## Mg-substituted SiGe (F-43m, Si-site dopant fraction 6.25%, dopant concentration 1.5×10²¹ cm⁻³), ordered alloy supercell, periodic charge-neutral doping, pristine r2SCAN lattice constants, SOC not included
LAK on r²SCAN geometries results
remark: not checked against measurements
computed band gap of the undoped host: 1.112 eV

## Cd-doped 4H-SiC (P6₃mc, 1.3×10²¹ cm⁻³, 2.78% of C sites substituted), neutral dopant in a periodic supercell, hexagonal site with 4 Si neighbors, undoped r2SCAN lattice parameters, 3m site symmetry, without SOC
LAK on r²SCAN geometries results
remark: not checked against measurements; another form is close in energy, and other methods may prefer it
computed change in the band gap on doping (between the host-like band edges): 0.208 eV

## unpassivated β-Ga$_2$O$_3$ (010) surface, etch step Cl2(g) → Cl (on 1 O) + Cl (on 2 Ga), with the surface's O-Ga formed (Cl2 breaking its Cl-Cl bond), simulation cell of 1.37 nm²
r²SCAN+rVV10 results
remark: the surface is metastable, as it has a lower form
Cl-Cl distance at the transition state (a bond that the reaction breaks): 2.24 Å

## CH3CHI adsorbed on Ru(0001) precovered with 4.9 I per nm², 1.02 nm² cell
RPBE//rev-vdW-DF2 results
remark: the same calculation in rev-vdW-DF2 missed its lab check on clean surfaces
formation energy (against CH4(g), HI(g) and H2(g)): 3.06 eV
change in adsorption energy from the clean surface (positive if weaker): -0.27 eV

## amorphous indium gallium oxide with an atomic In:Ga ratio of 3:1, O atom (of a hydroxyl; neighbours Ga at 1.97 Å (which has 4 O), In at 2.34 Å (5 O), In at 2.64 Å (6 O); H at 0.986 Å; 0.99 Å from the defect) at an O vacancy holding two H (charge +2; as one H on metal and a hydroxyl; the missing O was bonded to 2 In and 2 Ga; nearest metals Ga at 1.8 Å, In at 2.4 Å, Ga at 2.4 Å, In at 2.4 Å and Ga at 3.4 Å)
r²SCAN ΔSCF results
remark: a learned potential made the glass; without the cell's charged background, about 0.2 eV higher per unit of positive charge
core-level O 1s binding-energy shift (relative to its element's mean in the defect-free film): 1.93 eV

## N-doped ZnSe (F-43m, 3.4×10²⁰ cm⁻³, 1.56% of Se sites substituted), neutral dopants arranged periodically, cell fixed to the undoped r2SCAN cell
r2SCAN meta-GGA results
remark: not checked against measurements
change from spin-orbit coupling in the Fermi level's depth in the band (undoped host with as many holes in rigid bands): 0.066 eV

## bare Co(0001), N atom (bonded to 2 C) of intact adsorbed 1,2,4-triazole, coverage 1.19 per nm²
r²SCAN on r²SCAN+rVV10 geometries results
remark: a charge-transfer final state, so the main line may lie higher
Bader charge of N (with the core hole, counting its charge): -1.17 e
adsorbate's gain of Bader electrons with the core hole (which overstates the charge transfer): 0.70

## α-cristobalite SiO2(101) with 4.9 single silanols per nm², reaction O-H* + SnMe(NMe2)3 → O-SnMe(NMe2)2* + HNMe2 (first ligand exchange), 1.63 nm² cell
RPBE//r²SCAN+rVV10 results
remark: r2SCAN+rVV10 missed its lab check on barriers; a barrierless path may exist
activation barrier (from the adsorbed state): 0.27 eV
transition-state energy (relative to the separated reactants): 0.04 eV
reverse barrier (from the adsorbed products): 0.36 eV
overall barrier (largest rise from any state to a later one, desorption included): 0.27 eV

## 4H-carborundum, B$_\text{Si}$–Ga$_\text{Si}$, 4H polytype, charge -1, C1 symmetry, local vibrational mode: the highest of 3, in a phonon gap
r2SCAN meta-GGA results
remark: its lab check passed, but had no case like this
isotope shift of the harmonic wavenumber (¹⁰B in place of ¹¹B at the defect's B): 4.3 cm-1
isotope shift of the harmonic wavenumber (¹³C in place of ¹²C at a C 1.76 Å from the defect's B): -6.5 cm-1

## bare Cu(111), C atom (bonded to 3 H and N; one of 8 alike) of intact adsorbed Ge(NMe2)4, coverage 1.14 per nm²
r²SCAN on r²SCAN+rVV10 geometries results
remark: the hole is probably overscreened in this small cell
Bader charge of C (with the core hole, counting its charge): -0.81 e
adsorbate's gain of Bader electrons with the core hole (which overstates the charge transfer): 0.44

## clean In$_{0.5}$Ga$_{0.5}$As(110) slab, Si atom (in Cl5Si2; bonded to 2 Cl and Si, and to As of the surface) of reacted Si2Cl6 (split into Cl5Si2 (on As) and Cl (on Ga)), surface concentration Γ = 0.69 nm⁻²
PBEsol ΔSCF on r²SCAN+rVV10 geometries results
remark: not checked against measurements; the alloy is an ordered stand-in; other products may be lower
core-level Si 2p3/2 binding-energy shift (relative to Si bonded to 3 Cl and Si in gaseous Si2Cl6): -2.33 eV

## non-crystalline In–Ga–Zn oxide with [In]:[Ga]:[Zn] = 2:1:1, O atom (neighbours Ga at 1.88 Å (which has 4 O), In at 2.12 Å (5 O), In at 2.24 Å (6 O), In at 2.65 Å (6 O)), defect-free, melt-quenched sample 6, broadened by 1 eV, energy scale aligned to the experimental peak of ZnO
r²SCAN with a full core hole results
remark: not checked against measurements; a learned potential made the glass
peak cross-section of the O K-edge absorption (1st of 4 peaks): 1.07 Mb
peak cross-section of the O K-edge absorption (2nd of 4 peaks): 0.96 Mb
peak cross-section of the O K-edge absorption (3rd of 4 peaks): 0.35 Mb
peak cross-section of the O K-edge absorption (4th of 4 peaks): 0.41 Mb

## diamond (carbon), O$_\text{C}$–O$_\text{C}$, charge +1, spin 1/2, about Cs symmetry, nucleus: C with 4 C at 1.53 to 1.55 Å, 2.33 Å from the atom with the most spin, mean of 2 alike
PBEsol on HSE06 geometries results
isotropic ¹³C hyperfine coupling a: 39.9 MHz
axial ¹³C hyperfine coupling b (A∥ = a + 2b): 4.03 MHz
net spin on the atom (in its Voronoi cell): 0.037 electrons

## aniline adsorbate on the otherwise clean GaP(110) surface, intact molecule, surface coverage 0.80 nm^-2
r²SCAN+rVV10 results
deformation energy of the surface: 0.20 eV
deformation energy of the adsorbate: 0.07 eV
interaction energy of the deformed adsorbate and surface: -1.71 eV
nonlocal dispersion term of the adsorption energy: -0.30 eV

## diamond-cubic germanium (Fd$\bar{3}$m), Cr$_\text{Ge}$, at the measured lattice, charge 0, spin 1, about Td symmetry, nucleus: Ge with 4 Ge at 2.45 Å, 6.21 Å from the atom with the most spin, mean of 12 alike
HSE06 hybrid DFT results
remark: may be spin-contaminated; the isotropic part lacks core polarization
isotropic ⁷³Ge hyperfine coupling a: 2.13 MHz
axial ⁷³Ge hyperfine coupling b (A∥ = a + 2b): 0.58 MHz

## hydroxylated monoclinic HfO2(001), with 7.6 bridging OH per nm², then modified (OH replaced by F: 5.7 per nm²), recoil ejection of HfF from the surface, 16.4 eV recoil along the outward surface normal applied to HfF as a unit, bridging ligands included, 4 Hf-O, 1 Hf-F and 1 F-Hf surface bonds, Hf 1.16 Å beneath the topmost atom, 1.06 nm² supercell, T = 0 K, single MD trajectory, fragment taken as the kicked atoms with any ligands carried along, less any that detached
r²SCAN molecular dynamics results
remark: may be off, as the trajectory didn't conserve energy well
kinetic energy of the departing fragment along the normal (at 13.3 fs): 14.16 eV
kinetic energy of the departing fragment along the normal (at 28.3 fs): 11.11 eV
kinetic energy of the departing fragment along the normal (at 43.3 fs): 8.74 eV
kinetic energy of the departing fragment along the normal (at 62.8 fs): 6.12 eV
kinetic energy of the departing fragment along the normal (at 85.3 fs): 3.10 eV
kinetic energy of the departing fragment along the normal (at 118.3 fs): 2.12 eV

## adsorbed MoO$_2$Br$_2$ reacting with adsorbed Si to give adsorbed MoO$_2$Br plus adsorbed SiBr on the Si-terminated (110) surface of Mo$_3$Si precovered with 8.9 Si per nm², in-plane cell area 1.35 nm²
optB88-vdW//rev-vdW-DF2 results
remark: the same calculation in rev-vdW-DF2 missed its lab check on clean surfaces' barriers; the surface itself rearranges; only an estimate, as no saddle converged
activation barrier from the separately adsorbed reactants: 0.11 eV
energy of the transition state less that on the clean surface, both relative to the gas: 0.01 eV

## 2H-tungsten(IV) sulfide, Nb$_\text{W}$–H$_\text{i}$, 2H polytype, at the measured lattice, charge 0, C2v symmetry, local vibrational mode: the 5th highest of 5, mostly of atoms other than the defect's H, in a phonon gap
r2SCAN meta-GGA results
remark: its lab check passed, but had no case like this
harmonic wavenumber: 210 cm-1

## tetragonal germanium oxide, Fe$_\text{Ge}$, q = 0, S = 1, near-D2h (mmm) point group
DD-PBE0 on HSE06 geometries results
net spin on all the Fe atoms: 1.93 electrons
net spin on all the Ge atoms: 0.00 electrons
net spin on all the O atoms: 0.07 electrons

## cobalt monosilicide (P2$_1$3), Cl bound to the Co vacancy, Cl coordinated by 5 Si and 2 Co
r2SCAN meta-GGA results
remark: not checked against measurements; the small cell strains the interstitial, raising its energy
binding energy of interstitial Cl to the vacancy (positive if they attract, without zero-point energy): 3.65 eV
binding energy of interstitial Cl to the vacancy (positive if they attract, with zero-point energy): 3.68 eV

## reaction Rh(EtCp)(CO)2(g) + 5/14 CH3CH(CH3)OH(g) → Rh(s) + 5/7 cyclo[C(CHCH3)CHCHCHCH](g) + 5/14 CH3C(CH2)OH(g) + 2 CH2CO(g)
rev-vdW-DF2 results
remark: this method missed its lab check, putting depositions too far uphill
electronic reaction energy: 2.83 eV
reaction free energy with each gas at 1 bar (200 °C): 1.26 eV
reaction free energy with each gas at 1 bar (300 °C): 0.97 eV
reaction free energy with each gas at 1 bar (400 °C): 0.69 eV

## single magnesium adatom on a bare GaN(10$\bar{1}$0) surface
r²SCAN+rVV10 results
remark: a lower site may have been missed
distance to the nearest N atom (at the easiest hop's saddle): 2.21 Å
height above the clean surface's outermost atom (at the easiest hop's saddle): 1.38 Å
Bader charge (at the easiest hop's saddle): 1.21 e
magnitude of its Hirshfeld spin moment (at the easiest hop's saddle): 0.00 μB

## A-type lanthanum(III) oxide, F$_\text{O}$–Ge$_\text{La}$, S = 1/2 center of charge +1 and roughly Cs symmetry, on the O site coordinated by 6 La at 2.73 Å on average
r²SCAN on HSE06 geometries results
remark: this charge is never the stable one
net spin on all the F atoms: 0.01 electrons
net spin on all the Ge atoms: 0.42 electrons
net spin on all the La atoms: 0.07 electrons
net spin on all the O atoms: 0.50 electrons

## reaction SiH$_2$I$_2$* → SiH$_2$I* + I* on Si-terminated NiSi$_2$(111) precovered with 5.2 CH$_2$CHCH$_2$ per nm², in-plane cell area 1.15 nm²
RPBE//rev-vdW-DF2 results
remark: the surface itself rearranges; the layer has a lower arrangement that the search missed; the barrier may be too high, as the path starts above the reactants' lowest state; the layer rearranges into a higher form than its reference, and a lower one may exist; the search may have missed a lower arrangement of the layer; only an estimate, as no saddle converged; the reactant is unbound in this method, so this means little
activation barrier from the adsorbed reactant: 2.71 eV